Within PET-OMAD-S (machine-learned potential), Y4CdPdAg2 (P4/mmm) (1 + 1 superlattice) is found to have a volume of 22.8 Å³ per atom.

F2SSc2Se (#99) (SL with (m, n) = (1, 1)) was studied in PET-MAD-S 1.6 (machine-learned potential), where its energy of formation equals -2.94 eV per atom.

Within DFT-LDA, UCo4Sn (F-43m) is found to have a reflectance at 589 nm of 62.59 %, a refractive index at 589 nm of 3.685, an extinction coefficient at 589 nm of 4.178, a refractive index at 193 nm of 1.343 and an extinction coefficient at 193 nm of 2.336.

Within HSE06 hybrid DFT, AmI3 (#176) is found to have a net moment of 1.50 μB per atom.